Calculated properties

| Compound | System | Theory | r(H–O) for the bond being formed [Å] | Forming-bond H-O Mayer BO |
|---|---|---|---|---|
| transition state of the gas-phase protolysis Rh(acac)(cod) + (CH3)2NNH2 → Rh(CH3N(CH3)NH)(cod) + Hacac | singlet path; Hacac: acetylacetone (enol), acac: acetylacetonate, cod: 1,5-cyclooctadiene | ωB97X-D3(BJ) | 0.98 | 0.88 |